Computed values

a (101)-oriented N5Ti2V3 surface (C2/m, no. 12) was studied in DFT (r2SCAN), where its workfunction equals 3.0 eV.
Within DFT (r2SCAN), BeCaMnP2 (P21/m, no. 11) is found to have a G-modulus of 54 GPa and a Young's modulus (Y) of 130 GPa.
Within DFT (r2SCAN), Cu4HfO4 (Immm) is found to have a V/N of 13 Å3/atom.
Within DFT (r2SCAN), a (041)-oriented Pd2PtZr surface (Cmcm, no. 63) is found to have a surface energy of 1.9 J/m^2.